Calculated properties

non-crystalline InGaZnO4, In atom (bonded to 5 O; 3.27 Å from the defect) at interstitial H (charge -1; as a hydroxyl; nearest metals Ga at 2.3 Å, In at 2.8 Å, In at 2.9 Å, In at 3.2 Å and In at 3.3 Å) by DFT (r2SCAN) (remark: such values missed their lab check, which had only other elements; a learned potential made the glass; it may ionize in a larger cell; metals trap two of the electrons, and in HSE06 such forms are almost never as stable as charge +1) -> ¹¹⁵In NMR quadrupolar coupling parameter C_Q 193 MHz, EFG asymmetry parameter η 0.59